KRbPdO2 (C2/m) by TM → energy of mixing from Rb2PdO2 and K2PdO2 in the Immm structure 6.333 meV/atom